rev-vdW-DF2 predicts that SiCl4 adsorbed on Ni/Si-terminated NiSi(111) precovered with 0.6 iPr-dad per nm² (1.54 nm² cell, iPr-dad: 1,4-diisopropyl-1,4-diazabutadiene) (remark: this method missed its lab check on clean surfaces) has a chemisorption or physisorption energy (negative if bound) of -0.50 eV.

HSE06-D3//r²SCAN+rVV10 predicts that Ti(NMe2)4 adsorbed on fluorinated bixbyite Y2O3(111), with 3.1 bridging F per nm² (adsorbed without dissociation, 0.52/nm²) (remark: not checked against measurements) has an E_slab+ads − E_slab − E_ads,free of -2.21 eV.

RPBE//rev-vdW-DF2 predicts that Co(tmeda)Cl2 adsorbed on Co/Si-terminated CoSi(100) precovered with 3.8 I per nm² (1.56 nm² cell, tmeda: tetramethylethylenediamine) (remark: the same calculation in rev-vdW-DF2 missed its lab check on clean surfaces; the search may have missed a lower arrangement of the layer) has a chemisorption or physisorption energy (negative if bound) of -0.03 eV.

rev-vdW-DF2//r²SCAN+rVV10 predicts that HCOOH adsorbed at the bare (110) facet of In0.5Ga0.5As (adsorbed without dissociation, 0.69/nm²) (remark: the same calculation in r2SCAN+rVV10 missed its lab check; the alloy is an ordered stand-in) has an E_slab+ads − E_slab − E_ads,free of -0.69 eV.

RPBE//rev-vdW-DF2 gives NiCp(NO) adsorbed on Si-terminated NiSi2(111) precovered with 15.6 Si per nm² (cell cross-section 1.15 nm^2) (remark: the same calculation in rev-vdW-DF2 missed its lab check on clean surfaces; the surface itself rearranges) a chemisorption or physisorption energy (negative if bound) of -0.05 eV and an E_ads − E_ads(clean surface), positive if weaker of 0.14 eV.

rev-vdW-DF2 predicts that HF adsorbed on Si-terminated RhSi(011) (MnP type, axes b < a < c) carrying 10.1 preadsorbed F per nm² (cell cross-section 1.58 nm^2) (remark: this method missed its lab check on clean surfaces; the surface itself rearranges; the layer rearranges into a lower form than its reference; the layer has a lower arrangement that the search missed; may include a further rebuilding of the surface) has a chemisorption or physisorption energy (negative if bound) of -0.40 eV and an E_ads − E_ads(clean surface), positive if weaker of -0.10 eV.

rev-vdW-DF2//r²SCAN+rVV10 predicts that SiMe3(NMe2) adsorbed on hydroxylated monoclinic ZrO2(001), with 7.5 bridging OH per nm² (coverage 0.93 per nm², intact) (remark: not checked against measurements) has an E_slab+ads − E_slab − E_ads,free of -0.84 eV.

r²SCAN+rVV10 predicts that ZnEt2 adsorbed on β-Si3N4(10-10) with 4.5 NH2 and 4.5 NH per nm² (adsorbed without dissociation, 0.76/nm²) (remark: not checked against measurements) has an E_slab+ads − E_slab − E_ads,free of -1.08 eV.

r²SCAN+rVV10 gives Ta(NMe2)5 adsorbed on bare GaAs(110) (adsorbed without dissociation, 0.74/nm²) (remark: this method missed its lab check) an E_slab+ads − E_slab − E_ads,free of -1.37 eV.

rev-vdW-DF2//r²SCAN+rVV10 gives NH2 adsorbed on the amorphous Ta2O5 surface carrying 4.7 OH per square nanometre (adsorbed without dissociation, 0.79/nm²) (remark: not checked against measurements; one small patch, and a learned potential made the glass; the surface is metastable, as it has a lower form; at best metastable, as a reacted form is lower in r2SCAN+rVV10) an E_slab+ads − E_slab − E_ads,free of -0.95 eV.

optB88-vdW//rev-vdW-DF2 predicts that SiH4 on N(CH3)2-precovered (4.0 nm⁻²) Si-terminated tetragonal WSi2(112) (cell cross-section 1.24 nm^2) (remark: the same calculation in rev-vdW-DF2 missed its lab check on clean surfaces) has a chemisorption or physisorption energy (negative if bound) of -0.32 eV and an E_ads − E_ads(clean surface), positive if weaker of -0.05 eV.

HSE06-D3//r²SCAN+rVV10 gives SiH2(NEt2)2 adsorbed on hydroxylated bixbyite In2O3(111), with 3.4 bridging OH per nm² (adsorbed without dissociation, 0.56/nm²) (remark: not checked against measurements; at best metastable, as a reacted form is lower in r2SCAN+rVV10; a bond of the surface opens) an E_slab+ads − E_slab − E_ads,free of -1.81 eV.

rev-vdW-DF2//r²SCAN+rVV10 predicts that SiH2Cl2 on chlorinated α-phase Al2O3(0001), terminal Cl density 5.1 nm⁻², bridging OH density 5.1 nm⁻² (adsorbed without dissociation, 0.73/nm²) (remark: not checked against measurements) has an E_slab+ads − E_slab − E_ads,free of -0.18 eV.

optB88-vdW//rev-vdW-DF2 gives MoCl5 adsorbed on CH3-precovered Mo(321) with 7.2 CH3 per nm² (cell cross-section 1.11 nm^2) (remark: the same calculation in rev-vdW-DF2 missed its lab check on clean surfaces; the layer rearranges into a higher form than its reference, and a lower one may exist; the search may have missed a lower arrangement of the layer) a chemisorption or physisorption energy (negative if bound) of -2.52 eV.

vdW-DF2 predicts that Ta(110) with adsorbed CO2 and no other surface species or termination layer (adsorbed without dissociation, 0.81/nm²) (remark: the same calculation in r2SCAN+rVV10 missed its lab check; at best metastable, as a reacted form is lower in r2SCAN+rVV10) has an E_slab+ads − E_slab − E_ads,free of -1.73 eV.

r²SCAN+rVV10//rev-vdW-DF2 predicts that SiH4 adsorbed on Si-terminated IrSi(011) (axes b < a < c) precovered with 7.6 Si per nm² (cell cross-section 1.57 nm^2) (remark: the same calculation in rev-vdW-DF2 missed its lab check on clean surfaces) has a chemisorption or physisorption energy (negative if bound) of -0.33 eV.

r²SCAN+rVV10//rev-vdW-DF2 predicts that CH3OH adsorbed on Hf/N-terminated HfN(100) (remark: the same calculation in rev-vdW-DF2 missed its lab check) has a chemisorption or physisorption energy (negative if bound) of -1.04 eV and a formation energy (gas-phase references: CH4, H2O, H2) of 0.24 eV.

HSE06-D3//r²SCAN+rVV10 predicts that the NO/monoclinic HfO2(001) adsorption system, bare surface (adsorbed without dissociation, 0.95/nm²) (remark: not checked against measurements; the surface is metastable, as it has a lower form; a bond of the surface opens) has an E_slab+ads − E_slab − E_ads,free of -1.09 eV.

r²SCAN+rVV10 gives MoO2Cl2 adsorbed on bare tetragonal SrTiO3(001), SrO-ended (coverage 0.83 per nm², intact) (remark: not checked against measurements; the real surface's reconstruction is left out) an E_slab+ads − E_slab − E_ads,free of -3.87 eV.

RPBE//rev-vdW-DF2 predicts that NO adsorbed on Rh(111) precovered with 9.9 O per nm² (1.01 nm² cell) (remark: the same calculation in rev-vdW-DF2 missed its lab check on clean surfaces; the layer rearranges into a higher form than its reference, and a lower one may exist; the search may have missed a lower arrangement of the layer) has a chemisorption or physisorption energy (negative if bound) of -0.97 eV and an E_ads − E_ads(clean surface), positive if weaker of 1.03 eV.

RPBE//rev-vdW-DF2 gives Al(CH3)2Cl on Al/Ni-terminated NiAl(110) with 1.2 iPr-amd nm⁻² preadsorbed (1.64 nm² cell, iPr-amd: N,N'-diisopropylacetamidinate) (remark: the same calculation in rev-vdW-DF2 missed its lab check on clean surfaces) a chemisorption or physisorption energy (negative if bound) of 0.98 eV.

HSE06-D3//r²SCAN+rVV10 predicts that SiH2Cl2 adsorbed at the bare (110) facet of InAs (adsorbed without dissociation, 0.64/nm²) (remark: the same calculation in r2SCAN+rVV10 missed its lab check; at best metastable, as a reacted form is lower in r2SCAN+rVV10) has an E_slab+ads − E_slab − E_ads,free of -0.69 eV.

rev-vdW-DF2 predicts that Pt(111) with adsorbed H2O2 and no other surface species or termination layer (adsorbed without dissociation, 0.94/nm²) (remark: the same calculation in r2SCAN+rVV10 missed its lab check; at best metastable, as a reacted form is lower in r2SCAN+rVV10) has an E_slab+ads − E_slab − E_ads,free of -0.49 eV.

rev-vdW-DF2 gives C2H6 adsorbate on the Ti-terminated face of bare TiN(111) (adsorbed without dissociation, 1.08/nm²) (remark: the same calculation in r2SCAN+rVV10 missed its lab check; at best metastable, as a reacted form is lower in r2SCAN+rVV10) an E_slab+ads − E_slab − E_ads,free of -0.23 eV.

RPBE//rev-vdW-DF2 predicts that SiH3F adsorbed on Si-terminated ZrSi2(021) (axes c < a < b) (remark: the same calculation in rev-vdW-DF2 missed its lab check) has a chemisorption or physisorption energy (negative if bound) of 0.00 eV and a formation energy (gas-phase references: HF, SiH4, H2) of -0.98 eV.

RPBE//rev-vdW-DF2 predicts that RuF5 on the Al-terminated (100) surface of RuAl precovered with 11.2 F/nm² (cell cross-section 1.07 nm^2) (remark: the same calculation in rev-vdW-DF2 missed its lab check on clean surfaces; the surface itself rearranges; the layer rearranges into a higher form than its reference, and a lower one may exist) has a chemisorption or physisorption energy (negative if bound) of -2.86 eV.

r²SCAN+rVV10//rev-vdW-DF2 gives RuCl4 adsorbed on Ru(0001) precovered with 15.7 Zn per nm² (1.02 nm² cell) (remark: the same calculation in rev-vdW-DF2 missed its lab check on clean surfaces; may be bound too weakly, as this method favours another spin) a chemisorption or physisorption energy (negative if bound) of -4.42 eV.

ωB97M-V//r²SCAN+rVV10 predicts that Mo(CO)6(ads) on freestanding ML-WS2 (adsorbed without dissociation, 0.72/nm²) (remark: not checked against measurements) has an E_slab+ads − E_slab − E_ads,free of -0.45 eV.

r²SCAN+rVV10//rev-vdW-DF2 gives TiCpCl3 adsorbed on Al-terminated Al3Ti(110) precovered with 2.9 CH3CH(CH2)CH3 per nm² (cell cross-section 1.4 nm^2) (remark: the same calculation in rev-vdW-DF2 missed its lab check on clean surfaces; the program warned about an electronic state; the search may have missed a lower arrangement of the layer) a chemisorption or physisorption energy (negative if bound) of -0.98 eV.

rev-vdW-DF2 gives SiH3CH3 adsorbed on Si-terminated TaSi2(10-12) precovered with 15.7 F per nm² (1.53 nm² cell) (remark: this method missed its lab check on clean surfaces; the surface itself rearranges; the layer rearranges into a lower form than its reference; the layer has a lower arrangement that the search missed; the search may have missed a lower arrangement of the layer; may include a further rebuilding of the surface) a chemisorption or physisorption energy (negative if bound) of -0.31 eV.

rev-vdW-DF2 gives HCOOH on Ir(211) in the presence of preadsorbed EtCp (1.6 ligands/nm²) (cell cross-section 1.82 nm^2) (remark: this method missed its lab check on clean surfaces) a chemisorption or physisorption energy (negative if bound) of -1.09 eV.

HSE06-D3//r²SCAN+rVV10 gives C2H4(ads) on freestanding ML-WSe2 (adsorbed without dissociation, 0.66/nm²) (remark: not checked against measurements) an E_slab+ads − E_slab − E_ads,free of -0.30 eV.